First-principles data

Fe3CrMo4Si4 (Pm, No. 6)
functional: r2SCAN
remark: the magnetic order is undecided
site magnetic moment (max.): 2.41 Bohr magnetons
saturation magnetic polarisation J_s: 0.00 T
Fermi-level spin polarization magnitude: 0.00 %
energy advantage of parallel spin alignment over the best alternative arrangement: -47 meV per magnetic atom

AuSrAs (P63/mmc, No. 194)
functional: r2SCAN
bulk modulus B: 63 GPa

Cu8Ca3O11 (P2/m, No. 10)
functional: r²SCAN+U+rVV10
bulk modulus B: 119 GPa

MnO3 (Ama2, No. 40), double counting: fixed, bands: pbesol, kelvin: 600
functional: PBEsol+DMFT at 600 K with a fixed double counting
minimum of the magnetic-ion character at the VBM and at the CBM (DMFT, 0 if gapless or if the gap is set by a wide band): 0.00 %
DMFT average long-lived local moment per Mn atom: 0.47 Bohr magnetons

NiCo2FeSr2P4 (P-4m2, No. 115)
functional: r2SCAN
site magnetic moment (max.): 2.24 Bohr magnetons
saturation magnetic polarisation J_s: 0.00 T
Fermi-level spin polarization magnitude: 0.00 %
energy advantage of parallel spin alignment over the best alternative arrangement: -87 meV per magnetic atom

Rb6MgSi8 (Pa-3)
functional: r2SCAN
density: 2.26 g/cm3
ΔE vs. competing phases: 18 meV atom⁻¹
E_coh per atom: 3.01 eV/atom

Sc2LiO3 (Cmcm, No. 63)
functional: derived from the RPA on formation and cohesion (on r²SCAN's orbitals)
E_form(RPA) normalised by the number of O atoms: -6.38 eV

Ga2MgSiAs4 (I-4, No. 82)
functional: r²SCAN+rVV10
net spin moment: 0.0 μ_B/atom

TaGa2O5 (Pnnm, No. 58)
functional: r2SCAN
density: 6.34 g/cm3
ΔE vs. competing phases: 149 meV atom⁻¹
E_coh per atom: 5.79 eV/atom

VRhS4 (C2/m, No. 12)
functional: r²SCAN+rVV10
formation energy from the elements: -0.7 eV/atom

Bi2Sb2TeSe5 (P-1)
functional: r²SCAN+rVV10
V/N: 30 Å³ per atom

PtMn2 (Cmmm, No. 65)
functional: r2SCAN
G: 75 GPa
E: 192 GPa

Fe3Mn2(010) slab (Cmme, No. 67)
functional: r2SCAN
surface energy σ: 1.9 J m-2

Ga3O4 (R-3m, No. 166)
functional: r2SCAN
V/N: 12 Å³ per atom

ScTbLa2O6 (P21/c, No. 14), spin polarization neglected
functional: r²SCAN+U
formation energy from the elements: -3.9 eV/atom

BaLa2MnO6 (Immm)
functional: r²SCAN+U
density: 6.08 g/cm3
ΔE vs. competing phases: 80 meV atom⁻¹